Computed values

formula  symmetry  system  theory  theoretical bandgap [eV]
tetragonal NaZnAs  P4/nmm, #129  -  DFT (PBEsol)  0.42
CuAu-ordered Ga0.5Al0.5N  -  +1.6% biaxial strain in the (001) plane  hybrid DFT (HSE06)  4.10
trigonal GaBPSb  P3m1, #156  +3% biaxial strain in the (0001) plane, other dimensions held  GLLB-SC  0.78
tetragonal ordered Nb0.5Ta0.5W  P4/mmm, #123  -  DFT (PBE)  0.00